{"formula": "Ca₂PtSe", "sg": "R3̄m", "xc": "PET-MAD-S 1.6+D3(BJ) (machine-learned potential)", "formation energy from the elements [eV per atom]": -1.5}
{"formula": "Bi₂CuNi", "sg": "P3̄m1", "xc": "HSE", "formation energy from the elements [eV per atom]": 0.0}
{"formula": "HgSe₆Zn₅", "sg": "P3m1", "xc": "PET-MAD-S 1.6+D3(BJ) (machine-learned potential)", "formation energy from the elements [eV per atom]": -0.7}
{"formula": "ScPdNi4", "sg": "F-43m", "xc": "SCAN+rVV10", "formation energy from the elements [eV per atom]": -0.4}
{"formula": "W2VC3", "sg": "Cm", "xc": "GGA-PBEsol", "formation energy from the elements [eV per atom]": -0.2}
{"formula": "CdCo₄Ge₄In", "sg": "C2/m", "xc": "GGA-PBEsol", "formation energy from the elements [eV per atom]": -0.1}
{"formula": "PtSi₂Zr₂", "sg": "Immm", "xc": "DFT-LDA", "formation energy from the elements [eV per atom]": -1.1}
{"formula": "Ag₂CuSbTe₄", "sg": "Cmmm", "xc": "DFT-LDA", "remark": "doubtful: it includes the strain energy of another functional's geometry", "formation energy from the elements [eV per atom]": 0.0}
{"formula": "ordered In₀.₄Al₀.₆Sb₀.₈As₀.₂", "sg": "R3m", "xc": "GGA-PBEsol", "formation energy from the elements [eV per atom]": -0.1}
{"formula": "BaO₆PdSb", "sg": "P312", "xc": "SevenNet-0 (machine-learned potential)", "formation energy from the elements [eV per atom]": -1.4}
{"formula": "ordered Cs₀.₂₅Rb₀.₂₅Li₀.₅Br₀.₅Cl₀.₅", "sg": "Amm2", "xc": "GGA-PBEsol", "formation energy from the elements [eV per atom]": -1.8}
{"formula": "CoMo3", "sg": "Immm", "xc": "DFT-LDA", "remark": "doubtful: it includes the strain energy of another functional's geometry", "formation energy from the elements [eV per atom]": 0.2}
{"formula": "ordered Na₀.₅Li₀.₅SnBr₃", "sg": "R3", "xc": "MS0", "formation energy from the elements [eV per atom]": -1.2}
{"formula": "CMo₂NTa₂", "sg": "Imm2", "xc": "r2SCAN+SOC", "formation energy from the elements [eV per atom]": -0.5}
{"formula": "F₃Na₃O₃Te", "sg": "R3", "xc": "r2SCAN+D4", "formation energy from the elements [eV per atom]": -2.1}
{"formula": "BaLaNi₂Sb₂", "sg": "P3̄m1", "xc": "DFT-LDA", "remark": "doubtful: it includes the strain energy of another functional's geometry", "formation energy from the elements [eV per atom]": -0.8}